interstitial Ge atom close to the interface of HfO2/SiO2 with Si0.75Ge0.25(001) pseudomorphically strained to Si, 7.0 Å into the Si0.75Ge0.25 from interface 4, the lower (001) face of Si0.75Ge0.25 against SiO2, bonded to 2 Ge + 4 Si at charge +2, bonded to 3 Si at charge -2
functional: HSE06
remark: one site in one model; a metastable level; this method missed its lab check; includes rebonding
mass-weighted displacement ΔQ between the charge states (+2/+1): 36.1 amu^½ Å

the gas-phase insertion RuCl4 + SiCl2 → Ru(SiCl3)Cl3
functional: ωB97X-D3(BJ)
remark: a ground state's spin is unsure
reaction entropy at 298 K and 1 bar: -178.7 J/(mol K)
zero-point contribution to the reaction enthalpy: 7.7 kJ/mol

Pt at the Mo(110)/β-Si3N4(0001) coincidence interface, one solute atom per 1.05 nm², matched at 15:2 surface cells, rotated by 19.5°, Si3N4 strained by 3.6% and 1.5%
functional: r2SCAN
remark: not checked against measurements; an idealized interface, with no sites tried inside the Si3N4; the fracture surfaces are metastable
free-surface segregation energy from a substitutional site in bulk Mo (negative if bound) (solute on the Mo fracture surface): -1.30 eV

Mg on one Si site 5.1 Å below the Si-terminated C49-TiSi2(021) surface, axes a < c < b
functional: r²SCAN+rVV10 on rescaled rev-vdW-DF2 geometries
remark: the same calculation in rev-vdW-DF2 missed its lab check on pure metals; the real surface would probably be partly covered by its own adatoms
substitution energy (Mg taken from solid Mg, Si returned to solid Si): 1.17 eV